Simulation summary

We ran r2SCAN+rVV10 on Ni2Cr2Se5 (space group C2/m) (remark: the magnetic order is undecided) and found that its max. atomic moment is 2.94 Bohr magnetons, its saturation magnetization is 0.43 T and its magnitude of the spin polarisation of the Fermi-level density of states is 87 %.

We ran r2SCAN on Al(AsF6)F2 (space group P-1) and found that its modulus of rigidity (G) is 18 GPa and its Young's modulus is 40 GPa.

We ran PBEsol on LaNb3Te3O18 (space group P-3m1) and found that its compression modulus is 104 GPa.

When Ba3InN3 (space group P2_1/m) is calculated with r2SCAN, the density is 5.19 g/cm3, the cohesive energy is 3.90 eV/atom and the DOS at the Fermi level is 0.186 per eV per atom.

We ran r2SCAN+U on LaCu3AlTc3O12 (space group P2/c) and found that its energy lowering from the trial's own spin structure to the most stable one found, whether collinear or non-collinear is 0.5 meV per magnetic atom, its noncollinear stabilization energy with the crystal structure held fixed is 0.0 meV per magnetic atom, its angle between the nearest non-collinear spins is 160 deg, its noncollinear stabilization energy relative to the most stable collinear configuration is 0.5 meV per magnetic atom, its energy lowering from the most stable planar or collinear to a non-coplanar spin structure is 0.0 meV per magnetic atom and its energy of the FM state above the lowest magnetic order (collinear or noncollinear) is 175 meV per magnetic atom.

We ran HSE06 on VSI (space group P2_1/m) and found that its calculated minimum direct band gap is 1.03 eV.

We ran r2SCAN on Sr2SnC3 (space group C2/m) and found that its atomic volume is 23 Å³ per atom.

We ran r2SCAN on Ti5Fe2SiC5 (space group P4/mmm) and found that its net magnetic moment μ is 0.0 Bohr magnetons per atom.

When MnTi2N2 (space group P4/nmm) (element: Ti) is calculated with r2SCAN, the mean screening shift of the Ti 2p3/2 core level is -0.24 eV.

We ran PBEsol on CoPd5Pb2Bi2Se4 (space group C2) (remark: the magnetic order is undecided) and found that its max. atomic moment is 0.66 Bohr magnetons, its saturation magnetization is 0.00 T, its magnitude of the spin polarisation of the Fermi-level density of states is 0.00 % and its FM stabilisation energy against the most favourable competing order is -2 meV per magnetic atom.

When Li2FeP4O12 (space group Pmna) is calculated with HSE06, the atomic volume is 12 Å³ per atom.

When Co3Cu3H2 (space group P-3m1) is calculated with r2SCAN, the net magnetic moment μ is 0.0 Bohr magnetons per atom.

We ran r2SCAN+U+rVV10 on YCoTiI7 (space group P-1) (remark: the magnetic order is undecided) and found that its max. atomic moment is 2.19 Bohr magnetons, its saturation magnetization is 0.03 T and its FM stabilisation energy against the most favourable competing order is -50 meV per magnetic atom.

We ran r2SCAN+rVV10 on NdBi2 (space group Cmce) (remark: 4f moments left out) and found that its net magnetic moment μ is 0.0 Bohr magnetons per atom.

We ran r2SCAN on Mg2ZnO3 (space group R3m) and found that its compression modulus is 132 GPa.

We ran r2SCAN on TlZn2AuO4 (space group R-3m) and found that its density is 8.96 g/cm3 and its cohesive energy is 3.54 eV/atom.

We ran r2SCAN on TiVWB3 (space group Pmn2_1) and found that its net magnetic moment μ is 0.0 Bohr magnetons per atom.

We ran r2SCAN+D4 on CdAlBiSe (space group P3m1) and found that its compression modulus is 48 GPa.

We ran r2SCAN on Mn3Pd4In (space group Pmma) and found that its calculated energy gap is 0.0 eV.

We ran r2SCAN on Rb2TlBi2F10 (space group Pmmm) and found that its formation energy from the elements is -2.6 eV/atom.

We ran r2SCAN on Ca3O2 (space group P4/nmm) and found that its atomic volume is 18 Å³ per atom.

We ran r2SCAN on the (011) NbMoAs2 surface (space group P2_1/m) and found that its γ_surf is 1.4 J m⁻².

When Y2CrMnC4 (space group Pmn2_1) is calculated with r2SCAN, the atomic volume is 12 Å³ per atom.

When Fe5AsN4 (space group P-3m1) is calculated with r2SCAN+rVV10, the net magnetic moment μ is 0.0 Bohr magnetons per atom.